DFT results

According to r2SCAN meta-GGA, the Ti_Ru-B_i pair in ruthenium metal [P63/mmc, no. 194] (96-site cell, d_pair = 3.57 Å, 2 host neighbors in common, CN(B–Ru) = 6) (remark: not checked against measurements) has a binding energy (positive for attraction) of 0.093 eV.